First-principles data

At the LAK level, neutral V_O (next to 3 Zr) in ordered Hf0.5Zr0.5O2 (space group C2/m) (36-atom supercell, elemental reference states) (remark: doubtful: it includes the strain energy of another functional's geometry) shows a formation energy of 6.69 eV.

At the HSE06@PBE level, Mo_W (site 4 of 4) in ordered WS0.75Se1.25 (space group P3m1) (on 1 of 12 sublattice sites) shows a calculated widest gap near the Fermi level of 1.162 eV and a calculated gap between filled and empty levels of 1.162 eV.

According to r2SCAN, the (10-11) surface of trigonal Te (space group P3121) (5.3 Å film) (remark: doubtful: it includes the strain energy of another functional's geometry) has a surface energy of 0.42 J/m2.

At the PBE+rVV10L level, HfCoNiSi2 (1 0 0) (space group I-4m2) (5.5 Å thick film) shows a work function of 4.66 eV.